First-principles data

The Ga-C pair (GaAl–CN) in AlN (charge 0, spin 1/2, about C1 symmetry, nucleus: Al with 3 N at 1.88 to 1.91 Å and 1 C at 1.94 Å, 1.94 Å from the atom with the most spin) was studied in DD-PBE0 on HSE06 geometries, where its ²⁷Al quadrupolar coupling constant equals 4.23 MHz and its Voronoi spin population of the atom equals 0.011 electrons.